DFT results

one-shot HSE06 on r2SCAN+rVV10 orbitals and geometries gives a free-standing (110) film of 8 cation layers cut from polar orthorhombic (Pca21) HfO2 (polar axis c, with 4 H2O taken up on each face per 36 Å² cell) (remark: the same calculation in r2SCAN+rVV10 missed its lab check) a surface energy (mean of both faces, relative to the crystal and free H2O at 0 K) of -0.49 J/m² and an energy change from the bare film (per H2O taken up, negative if favorable) of -1.233 eV.